According to r²SCAN, tetragonal Y₂ScIr₂ (space group P4/mbm, No. 127) has an interband part of Im ε(ω) at a photon energy of 0.5 eV of 43, an interband part of Im ε(ω) at a photon energy of 0.75 eV of 56, an interband part of Im ε(ω) at a photon energy of 1 eV of 41, an interband part of Im ε(ω) at a photon energy of 1.25 eV of 33, an interband part of Im ε(ω) at a photon energy of 1.5 eV of 32 and an interband part of Im ε(ω) at a photon energy of 2 eV of 21.

At the r²SCAN level, orthorhombic Sr₂In₃ (space group Fdd2, No. 43) shows an interband part of Im ε(ω) at a photon energy of 3 eV of 10 and an interband part of Im ε(ω) at a photon energy of 5 eV of 4.0.

According to r²SCAN, hexagonal Zr₅GaBi₃ (space group P6₃/mcm, No. 193) has an interband part of Im ε(ω) at a photon energy of 3 eV of 15 and an interband part of Im ε(ω) at a photon energy of 5 eV of 14.

At the r²SCAN level, trigonal Y₃AsP₂ (space group P3̄m1, No. 164) shows an interband part of Im ε(ω) at a photon energy of 0.5 eV of 0.57, an interband part of Im ε(ω) at a photon energy of 0.75 eV of 0.60, an interband part of Im ε(ω) at a photon energy of 1 eV of 7.1, an interband part of Im ε(ω) at a photon energy of 1.25 eV of 10, an interband part of Im ε(ω) at a photon energy of 1.5 eV of 12 and an interband part of Im ε(ω) at a photon energy of 2 eV of 9.6.

According to r²SCAN, tetragonal V₃Pd₂ (space group I4/mmm, No. 139) has an interband part of Im ε(ω) at a photon energy of 3 eV of 19 and an interband part of Im ε(ω) at a photon energy of 5 eV of 9.6.

According to r²SCAN, tetragonal LaNi₂GaSn (space group P4/nmm, No. 129) has an interband part of Im ε(ω) at a photon energy of 3 eV of 9.9 and an interband part of Im ε(ω) at a photon energy of 5 eV of 8.3.

According to r²SCAN, tetragonal RhPt₆Cu₂ (space group P4₂/mnm, No. 136) has an interband part of Im ε(ω) at a photon energy of 0.5 eV of 163, an interband part of Im ε(ω) at a photon energy of 0.75 eV of 129, an interband part of Im ε(ω) at a photon energy of 1 eV of 111, an interband part of Im ε(ω) at a photon energy of 1.25 eV of 66, an interband part of Im ε(ω) at a photon energy of 1.5 eV of 44 and an interband part of Im ε(ω) at a photon energy of 2 eV of 26.

According to r²SCAN, tetragonal CoRuAl₂ (space group P4/mmm, No. 123) has an interband part of Im ε(ω) at a photon energy of 3 eV of 9.7 and an interband part of Im ε(ω) at a photon energy of 5 eV of 5.8.

At the r²SCAN level, hexagonal CaCuAu (space group P6̄m2, No. 187) shows an interband part of Im ε(ω) at a photon energy of 0.5 eV of 38, an interband part of Im ε(ω) at a photon energy of 0.75 eV of 7.9, an interband part of Im ε(ω) at a photon energy of 1 eV of 3.6, an interband part of Im ε(ω) at a photon energy of 1.25 eV of 6.9, an interband part of Im ε(ω) at a photon energy of 1.5 eV of 19 and an interband part of Im ε(ω) at a photon energy of 2 eV of 7.1.

At the r²SCAN level, tetragonal ordered Mg₀.₂₅Zn₀.₇₅Ag (space group P4/mmm, No. 123) shows an interband part of Im ε(ω) at a photon energy of 0.5 eV of 30, an interband part of Im ε(ω) at a photon energy of 0.75 eV of 7.4, an interband part of Im ε(ω) at a photon energy of 1 eV of 3.0, an interband part of Im ε(ω) at a photon energy of 1.25 eV of 1.6, an interband part of Im ε(ω) at a photon energy of 1.5 eV of 0.97 and an interband part of Im ε(ω) at a photon energy of 2 eV of 3.8.

According to r²SCAN, MgAg6Zn8 (space group R-3) has an interband part of Im ε(ω) at a photon energy of 3 eV of 8.1 and an interband part of Im ε(ω) at a photon energy of 5 eV of 2.7.

According to r²SCAN, orthorhombic SrCu₅As₃ (space group Cmcm, No. 63) has an interband part of Im ε(ω) at a photon energy of 0.5 eV of 30, an interband part of Im ε(ω) at a photon energy of 0.75 eV of 37, an interband part of Im ε(ω) at a photon energy of 1 eV of 20, an interband part of Im ε(ω) at a photon energy of 1.25 eV of 12, an interband part of Im ε(ω) at a photon energy of 1.5 eV of 9.1 and an interband part of Im ε(ω) at a photon energy of 2 eV of 9.9.